First-principles data

We ran rev-vdW-DF2 on the band of the antisymmetric P-H stretch of PH2 bonded to Ge (one mode per cell) at the reacting site after the step PH3(g) → PH2* + H* (at the two atoms of one dimer (bare Ge and bare Ge)) on clean 2×1-reconstructed Si(001) surface (2.4 nm² cell) (remark: the product may have lower forms) and found that its ⟨d⟩ of the stretching bonds is 1.437 Å.
When the band of the antisymmetric Mo-Cl stretch of Cl bonded to Mo (the higher in wavenumber of 2 such; one mode per cell) at the reacting site before the step O-MoCl4* + H2O + H2O → O-MoCl3(OH)* + HCl + H2O (earlier: MoCl5 binds at O-H and loses Cl as HCl) on Q³ α-cristobalite SiO2(101) surface (4.9 SiOH nm⁻²) (1.6 nm² cell) is calculated with r²SCAN+rVV10, the ⟨d⟩ of the stretching bonds is 2.246 Å and the bond-projected interatomic force constant in Cartesian coordinates is 14.7 eV/Å².
We ran GGA-PBEsol on the band of the O-H stretch of hydrogen-bonded OH bonded to two Hf (the lower in wavenumber of 2 such; one mode per cell) at the reacting site after the step O-H* + MoO2Cl2 → O-MoO2Cl* + HCl on hydroxylated (-111) surface of monoclinic HfO2 with 2.3 terminal OH/nm² and 2.3 bridging OH/nm² (1.3 nm² cell) (remark: the product may have lower forms) and found that its ⟨d⟩ of the stretching bonds is 1.022 Å.
When the band of the O-H stretch of hydrogen-bonded OH bonded to two Al (one mode per cell) at the reacting site after the step O-H* + O-HfCl3* → (O)2HfCl2* + HCl (earlier: HfCl4 binds at O-H and loses Cl as HCl) on OH-terminated α-Al2O3(0001) with 15.3 bridging OH nm⁻² (1.4 nm² cell) is calculated with rev-vdW-DF2 (remark: the product may have lower forms), the ⟨d⟩ of the stretching bonds is 0.981 Å.
When the band of the Al-N stretch of NH bonded to Al and Hf (mixed with the motion of the slab's own bonds; one mode per cell) at the reacting site after the step N-H* + Hf(NMe2)4 → N-Hf(NMe2)3* + HNMe2 on AlN(10-10) passivated with one NH2 group on every outermost Al and one H atom on every outermost N (0.9 nm² cell) is calculated with GGA-PBEsol (remark: the product may have lower forms), the ⟨d⟩ of the stretching bonds is 1.825 Å.
When the band of the C-H stretch of CH3 bonded to N (the 2nd highest in wavenumber of 4 such; one mode per cell) at the reacting site after the step N-H* + Hf(NEtMe)4 → N-Hf(NEtMe)3* + HNEtMe on β-Si3N4(0001) with 6.0 NH2 and 6.0 NH per nm² (1.5 nm² cell) is calculated with rev-vdW-DF2 (remark: the product may have lower forms), the ⟨d⟩ of the stretching bonds is 1.102 Å.
We ran r²SCAN+rVV10 on the band of the C-H stretch of CH3 bonded to N (the 2nd highest in wavenumber of 5 such; 4 modes per cell) at the reacting site after the step Hf(NMe2)4 → Hf(NMe2)3* + NMe2* on pristine Ru(0001) (1.0 nm² cell) (remark: the product may have lower forms) and found that its ⟨d⟩ of the stretching bonds is 1.101 Å and its bond-projected interatomic force constant in Cartesian coordinates is 27.4 eV/Å².